DFT results

hexagonal La2O3 (P-3m1), oxygen self-interstitial paired with yttrium on the lanthanum site, charge -1, spin 1/2, about Cs symmetry, nucleus: La with 7 O at 2.38 to 2.84 Å, 3.55 Å from the atom with the most spin, mean of 2 alike
functional: HSE06
remark: this charge is never the stable one; the isotropic part lacks core polarization
isotropic ¹³⁹La hyperfine coupling a: -11.4 MHz
axial ¹³⁹La hyperfine coupling b (A∥ = a + 2b): 1.25 MHz

reaction Ni(CH2CHCH2)2* → Ni(CH2CHCH2)* + CH2CHCH2* on Ni-terminated δ-Ni2Si(100) (axes b < a < c) precovered with 4.8 I per nm², 1.05 nm² of surface per periodic cell
functional: RPBE//rev-vdW-DF2
remark: the layer rearranges into a higher form than its reference, and a lower one may exist
energy of the transition state relative to the gas-phase reactant: 2.01 eV

monoclinic (P21/c) Hf0.5Zr0.5O2 with Ge on 6.25% of the cation sites and Ce on 6.25% of the cation sites, stress-free, one quasi-random Hf14Zr14Ge2Ce2O64 cell
functional: r²SCAN+rVV10
remark: not checked against measurements
calculated band gap (counting any defect levels): 2.60 eV

atomic tungsten on the silicon-terminated (112) face of tetragonal WSi2 precovered with iodine at 4.8 atoms/nm², 1.24 nm² of surface per periodic cell
functional: r²SCAN+rVV10//rev-vdW-DF2
remark: the same calculation in rev-vdW-DF2 missed its lab check on clean surfaces
formation energy (against W(s)): 0.22 eV
change in adsorption energy from the clean surface (positive if weaker): -1.30 eV

reaction MoO2(acac)2(g) + 5/6 NH3(g) → Mo(s) + 7/4 Hacac(g) + 5/4 CO(g) + 5/12 N2(g) + 5/4 H2O(g), Hacac: acetylacetone (enol), acac: acetylacetonate
functional: RPBE//rev-vdW-DF2
remark: this method missed its lab check, putting depositions too far uphill
electronic reaction energy: 2.51 eV
reaction free energy with each gas at 1 bar (200 °C): 0.15 eV
reaction free energy with each gas at 1 bar (300 °C): -0.30 eV
reaction free energy with each gas at 1 bar (400 °C): -0.74 eV

silicon nitride wet-etch step in which water, aided by H3PO4, cleaves the Si–N bond of SiF2-NH in the ring cluster model SiF2NH(SiH2NH) in aqueous solution, microsolvated by 3 extra waters, 1 mol/L etchant, associative route
functional: LC-ωPBE-D3(BJ)/SMD//B3LYP-D4
remark: this method missed its lab check; another path, with a much lower barrier, may be taken instead; ωB97M-V's Si-N barriers are far below those from measured etch rates
Gibbs energy barrier at 25 °C (largest rise from the reactants or any minimum reached first): 48.0 kJ/mol
log10 of the Eyring rate per bond in s⁻¹ (25 °C, 1 mol/L of etchant): 4.4

amorphous In-Ga-Zn oxide (In:Ga:Zn = 2:1:3), O atom (neighbours Zn at 2.02 Å (which has 5 O), Ga at 2.07 Å (5 O), In at 2.15 Å (5 O), In at 2.25 Å (6 O)), defect-free, quenched sample 2, 1 eV broadening, energy scale calibrated to ZnO's measured peak
functional: r²SCAN with half a core hole
remark: such values missed their lab check; a learned potential made the glass
onset of the O K-edge absorption (where the cross-section reaches 0.25 Mb): 531.60 eV
centroid of the O K-edge absorption (over 528 to 548 eV): 538.53 eV
peak energy of the O K-edge absorption (1st of 3 peaks): 535.1 eV
peak energy of the O K-edge absorption (2nd of 3 peaks): 537.7 eV
peak energy of the O K-edge absorption (3rd of 3 peaks): 541.1 eV

O interstitial in low-density amorphous InGaZnO4 (5.53 g/cm³), where the defect of charge 0 is a peroxide species, first O coordinated to Ga at 1.87 Å and Zn at 1.95 Å, second to Zn at 1.96 and 2.19 Å
functional: HISS
remark: a learned potential made the glass; not checked against measurements, and a related check on crystals missed; a single hole may be bound too weakly; one site in one model; includes a lasting rearrangement of the glass
effective correlation energy U: -0.30 eV

NaCl-type AlN with 37.5% Mg and 12.5% W substitution on the cation sublattice, fully relaxed Al24Mg18W6N48 supercell, one special quasi-random structure
functional: PBEsol
remark: the same calculation in r2SCAN+rVV10 missed its lab check
energy relative to the wurtzite phase: -84.9 meV per formula unit

reaction Cu(Me-amd)* → Cu* + Me-amd* on Al-terminated θ-CuAl2(001) precovered with 2.7 CH3CH(CH2)CH3 per nm², 1.46 nm² cell, Me-amd: N,N'-dimethylacetamidinate
functional: harmonic transition-state theory on r²SCAN+rVV10//rev-vdW-DF2
remark: the same calculation in rev-vdW-DF2 missed its lab check on clean surfaces' barriers; the saddle has no imaginary mode on a rigid slab; the surface itself rearranges; the search may have missed a lower arrangement of the layer; may be too fast, as any rise to the separated fragments isn't counted
log10 of the reaction probability per collision from the gas (300 °C, if the layer doesn't block it): 0.0

MgZnO2, Pmc2₁ phase, with 6.25% of Mg replaced by Nb (1.3 × 10^21 cm^-3), ordered alloy, periodically repeated neutral dopants, lattice constants fixed at the undoped r2SCAN values, no SOC
functional: HSE06 on r²SCAN geometries
remark: not checked against measurements
Fermi level above the conduction band edge (undoped host with as many electrons in jellium): 1.144 eV

amorphous mixed oxide of indium, gallium and zinc in the atomic proportions 3:2:1, O atom (bonded to 1 In, 1 Ga and 2 Zn; 3.60 Å from the defect) at an O vacancy holding one H (charge +1; as H on metal; the missing O was bonded to 1 In, 2 Ga and 1 Zn; nearest metals Ga at 1.9 Å, In at 2.4 Å, Zn at 2.5 Å, Ga at 2.6 Å and Ga at 3.5 Å)
functional: r2SCAN
remark: not checked against measurements; a learned potential made the glass; without the cell's charged background, about 0.2 eV higher per unit of positive charge; with the core hole its sign may differ
initial-state O 1s binding-energy shift (relative to its element's mean in the defect-free film): 0.66 eV
initial-state O 1s binding-energy shift (relative to the same atom without the defect): 0.10 eV

amorphous mixed oxide of indium, gallium and zinc in the atomic proportions 10:1:1, O atom (bonded to 4 In at 2.12 to 2.49 Å), quenched structure 6, no defects
functional: LAK on r²SCAN geometries
remark: such values missed their lab check; a learned potential made the glass
quadrupole coupling C_Q of ¹⁷O: -3.14 MHz

fluorinated bixbyite In2O3(111) with 3.4 F/nm², ligand transfer F* + Sn(acac)2 → acac* + SnF(acac), which hands acac to a top In atom (originally bonded to 3 O and 3 F), simulation cell with a 1.78 nm² cross-section parallel to the surface
functional: rev-vdW-DF2//r²SCAN+rVV10
remark: r2SCAN+rVV10 missed its lab check on barriers; a higher saddle may lie on the way; a lower path may exist; the barrier may be largely the molecule's release from another site; the reagent may bind far more strongly at the surface's O
activation barrier (from the adsorbed state): 0.88 eV

gas-phase ligand exchange Ti(N(CH3)2)3Cp + AlCl3 → Ti(N(CH3)2)3Cl + AlCpCl2
functional: transition-state theory with Eckart tunneling on PW6B95-D3(BJ)//ωB97X-D3(BJ)
remark: not checked against measurements; a lower saddle may exist; a far lower saddle may exist; the pair may be trapped as a complex; another path may be far faster
log10 of the rate constant in cm³ molecule⁻¹ s⁻¹ (100 °C, high-pressure limit): -15.8
log10 of the rate constant in cm³ molecule⁻¹ s⁻¹ (200 °C, high-pressure limit): -15.8
log10 of the rate constant in cm³ molecule⁻¹ s⁻¹ (300 °C, high-pressure limit): -15.8
log10 of the rate constant in cm³ molecule⁻¹ s⁻¹ (400 °C, high-pressure limit): -15.8

a-Al2O3 with a surface fluorine concentration of 7.2 at./nm², etch step *AlF + *O + HF(g) + H2O(g) → *AlF-F + *O-H + H2O(g) (HF splitting its H-F bond over AlF and O, with H2O as the proton's relay), one Al at the site, coordinated before reaction to one F (1.78 Å) and four O (1.80, 1.88, 1.88, 1.88 Å), cell area 1.11 nm²
functional: RPBE//r²SCAN+rVV10
remark: not checked against measurements; a surface atom is also pulled from its site; one patch of a glass that a learned potential made; one site of one small amorphous model; the surface is metastable, as it has a lower form
reaction energy (from the separated reactants to the separated products): -1.26 eV
reaction energy (from the separated reactants to the adsorbed products, before desorption): -1.76 eV
desorption energy of the gaseous product: 0.49 eV

MFM capacitor at V = 0 (film: Pca21 Hf0.5Zr0.5O2 (001), both electrodes: HfN (111) with N termination), film thickness 8 cation planes, ordered cation arrangement, misfit strain taken up by rock-salt HfN, sharp interfaces, no domain walls, P measured from cubic fluorite
functional: RPBE on r²SCAN+rVV10 geometries
remark: not checked against measurements; the electrode is strained by up to 5.3%; an electrode reconstructed; sensitive to spin
out-of-plane electric field in the film (negative if it opposes the polarization): -3.6 MV/cm

In-vacancy defect near the interface of pseudomorphically strained In0.5Ga0.5As on InP(001), 2.2 Å inside the In0.5Ga0.5As layer from interface no. 1, 4-fold As coordination
functional: HSE06
remark: one site in one model; the defect moves or rebonds away from this site
net spin moment (charge state +1): 0.00 μB
shortest distance across the vacancy, As-As (charge state +1): 2.47 Å

C vacancy near the interface of SiO2 on the polar faces of 4H-SiC (model 3), 1.2 Å into the 4H-SiC from interface 1, the Si face, (0001), of 4H-SiC against SiO2, at a site bonded to 4 Si, Fermi level at the VBM of 4H-SiC, against graphite
functional: HSE06
remark: one site in one model; not checked against measurements
formation energy (charge 0): 4.22 eV
formation energy (charge -1): 7.00 eV

AlH2(C5H5)(ads) → AlH(C5H5)(ads) + H(ads) on CoAl(110) with mixed Al/Co termination
functional: harmonic transition-state theory on rev-vdW-DF2
remark: this method missed its lab check on barriers; an adsorbate's ring lies on the surface, and has nearly left its metal
log10 of the forward rate constant in s⁻¹ (200 °C): 12.9
log10 of the forward rate constant in s⁻¹ (300 °C): 13.0
log10 of the forward rate constant in s⁻¹ (400 °C): 13.0
log10 of the backward rate constant in s⁻¹ (300 °C, per site at unit coverages): 12.0

zinc blende GaSb (F-43m), chlorine on the antimony site, defect charge of +2
functional: r2SCAN
displacement of Cl from the lattice site: 0.29 Å

hydroxylated β-Ga2O3(010) with 5.8 terminal and 5.8 bridging OH/nm², reaction O-In(NMe2)2* + H2O → O-In(NMe2)(OH)* + HNMe2 (co-reactant's ligand exchange; following O-H* + In(NMe2)3 → O-In(NMe2)2* + HNMe2; the grafted In is bonded to one O and two OH of the surface), cell cross-section 1.37 nm² parallel to the surface
functional: rev-vdW-DF2//r²SCAN+rVV10
remark: not checked against measurements; other bonds change too
reaction energy (from the separated reactants to the separated products): -0.03 eV
desorption energy of the gaseous product: 1.04 eV

zinc blende GaAs, silicon on the gallium site paired with nitrogen on the arsenic site, charge 0, spin 1/2, about Cs symmetry, nucleus: Ga with 1 N at 2.16 Å and 3 As at 2.50 to 2.51 Å, 3.34 Å from the atom with the most spin, mean of 2 alike
functional: DD-PBE0 on HSE06 geometries
remark: this charge is never the stable one; probably depends on the cell's size; the isotropic part lacks core polarization
isotropic ⁶⁹Ga hyperfine coupling a: 528 MHz
axial ⁶⁹Ga hyperfine coupling b (A∥ = a + 2b): 6.39 MHz

GaN with dual cation substitution by Zn (25%) and W (8.33%) in the layered-hexagonal (h-BN-type) phase, layers held planar, fully relaxed Ga32Zn12W4N48 supercell, one special quasi-random structure
functional: r²SCAN+rVV10
remark: not checked against measurements; a structure has almost no gap, so the k-mesh may be too coarse
energy relative to the wurtzite phase: 339.2 meV per formula unit